rhombohedral CO3Rb (No. 167), biaxially strained by -3.6% in the (11-20) plane; LDA; E_strained − E_unstrained 2.712 meV/atom; avg. in-plane stress (+ = tension) -0.663 GPa
rock-salt PbS, -0.5% [110] uniaxial strain; r²SCAN; E_strained − E_unstrained 0.135 meV/atom; axial stress under uniaxial loading (tensile positive) -0.326 GPa